Computed values

GGA-PBE run on tetragonal niobium iron silicide Nb₄FeSi [No. 124] finished: lattice parameter a = 6.165 Å, unit-cell parameter c = 5.094 Å, density = 7.816 g cm⁻³, average distance from each atom to its closest neighbor = 2.573 Å